Task: estimate the hybrid DFT (HSE06) result for aluminum substituting for arsenic in alpha-arsenic telluride (4i site, CN = 6 (Te), mean d = 2.88 Å).
Answer: nearest-neighbour distance dNN of Al (neighbour: Te), charge 0 2.71 Å and off-center distance of the Al dopant, charge state 0 0.07 Å

Q: What does r²SCAN+rVV10 give for aluminum substituting for antimony in rhombohedral antimony telluride?
A: The nearest-neighbour distance dNN of Al (neighbour: Te), charge 0 is 2.80 Å and the off-center distance of the Al dopant, charge state 0 is 0.19 Å.

Task: estimate the r²SCAN+rVV10 result for an interstitial aluminum atom in sphalerite zinc telluride (remark: this charge state isn't settled).
Answer: nearest-neighbour distance dNN of Al (neighbour: Te), charge +3 2.61 Å and nearest-neighbour distance dNN of Al (neighbour: Zn), charge -1 2.49 Å

Q: What does hybrid DFT (HSE06) give for Al_Mo in free-standing monolayer 2H-MoTe2 (remark: such sites, shapes and spins missed their lab check)?
A: The d_min(Al–Te) in charge state -2 is 2.72 Å and the Bader (QTAIM) charge of the Al atom, q = -2 is 1.99 e.